At the r²SCAN on HSE06 geometries level, the O–Si complex (O_N–Si_B) in h-boron nitride (at the measured lattice, charge +1, spin 1/2, about Cs symmetry, nucleus: B with 3 N at 1.42 to 1.47 Å, 2.65 Å from the atom with the most spin, mean of 2 alike) (remark: in a test radical the isotropic part was over 25% off the all-electron value) shows an a_iso(¹¹B) of -1.15 MHz and an A_dip(¹¹B) (A∥ = A_iso + 2A_dip) of 0.74 MHz.